Crystal	Functional	Remark	Common logarithm of the desorption rate coefficient k$_{des}$ in s⁻¹ at 200 °C	Common logarithm of the desorption rate coefficient k$_{des}$ in s⁻¹ at 300 °C	Common logarithm of the desorption rate coefficient k$_{des}$ in s⁻¹ at 400 °C
CHCOH(ads) on Ir(100)	detailed balance with unit sticking on RPBE//rev-vdW-DF2	the same calculation in rev-vdW-DF2 missed its lab check on binding energies	-18.2	-11.8	-7.4
AlF$_{2}$I adsorbed on the (10$\bar{1}$1) facet of Ni$_{2}$Al$_{3}$ with Al as the terminating layer	detailed balance with unit sticking on RPBE//rev-vdW-DF2	the same calculation in rev-vdW-DF2 missed its lab check on binding energies	-3.7	-0.1	2.3